Within r2SCAN+rVV10, AgCrTe₄ (space group P2/m) is found to have a mean atoms-in-molecules (AIM) basin volume for Ag of 20.4 Å3, a mean atoms-in-molecules (AIM) basin volume for Cr of 12.4 Å3 and a mean atoms-in-molecules (AIM) basin volume for Te of 33.2 Å3.
Sc₂IrSi (space group Amm2) was studied in r2SCAN, where its hyperbolic window width equals 0.00 eV and its absorptive part ε_2 of the interband dielectric function averaged from 800 to 2500 nm equals 40.